Task: estimate the r2SCAN+rVV10 result for a surface Hf atom (bonded to 3 O and 4 F, and to F of the adsorbate; 2.1 Å below the adsorbate-free surface's top heavy atom) beside intact adsorbed HF on fluorinated monoclinic HfO2(-111) surface (18.3 F/nm²) (adsorbed at a surface density of 0.76 × 10¹⁴ per cm²) (remark: the surface is metastable, as it has a lower form; a bond of the surface opens).
Answer: shortest bond length Hf-O 1.97 Å, longest bond length Hf-O 2.28 Å, shortest bond length Hf-F 2.02 Å, longest bond length Hf-F 2.39 Å and bond length Hf-F (to the adsorbate) 2.25 Å